Compound, Space group, Case, Functional, Result
orthorhombic SnZnN2, #33, -, hybrid DFT (HSE06), "minimum vertical separation between the two lowest conduction bands near the CBM (HSE06, up to 5 eV) 2.73 eV"
BiSb3F20, #5, -, hybrid DFT (HSE06), "minimum vertical separation between the two lowest conduction bands near the CBM (HSE06, up to 5 eV) 2.22 eV; limited electron density-of-states effective mass (HSE06) 1.869 m₀"
ScNbNi2Sn2, R3m, -, hybrid DFT (HSE06), "minimum vertical separation between the two lowest conduction bands near the CBM (HSE06, up to 5 eV) 0.97 eV"
Ga2MgSiN4, #31, -, hybrid DFT (HSE06), "minimum vertical separation between the two lowest conduction bands near the CBM (HSE06, up to 5 eV) 2.03 eV"
In4ZnP4S, #160, -, hybrid DFT (HSE06), "minimum vertical separation between the two lowest conduction bands near the CBM (HSE06, up to 5 eV) 0.67 eV"
kesterite-type ZnAg2GeS4, -, -, hybrid DFT (HSE06), "minimum vertical separation between the two lowest conduction bands near the CBM (HSE06, up to 5 eV) 1.48 eV"
SnMgAg2S4, #111, -, hybrid DFT (HSE06), "minimum vertical separation between the two lowest conduction bands near the CBM (HSE06, up to 5 eV) 1.83 eV"
In4Se3S, #160, carriers: electrons, hybrid DFT (HSE06), "minimum vertical separation between the two lowest conduction bands near the CBM (HSE06, up to 5 eV) 0.52 eV"